First-principles data

Fe substituting for Ge in Hf3Ge2 in P4/mbm (1 in 12) was studied in r²SCAN, where its lattice parameter a equals 7.091 Å, its cell parameter along the c axis equals 3.711 Å, its average distance from the dopant site to its 9 nearest neighbors equals 2.702 Å and its atomic volume change ΔΩ/Ω_0 equals -0.489 %.